First-principles data

Compound	Case	Theory	Remark	Indium-115 quadrupolar coupling C_Q [MHz]
InGaZnO4 in the amorphous phase	In atom (bonded to 5 O; to 6 O without the defect; 2.33 Å from the defect) at an O vacancy holding one H (charge +1; as H on metal; the missing O was bonded to 1 In, 1 Ga and 2 Zn; nearest metals Ga at 1.9 Å, In at 2.3 Å, Zn at 2.6 Å, Zn at 3.1 Å and In at 3.6 Å)	LAK on r2SCAN geometries	such values missed their lab check, which had only other elements; a learned potential made the glass; includes a lasting rearrangement of the glass	-255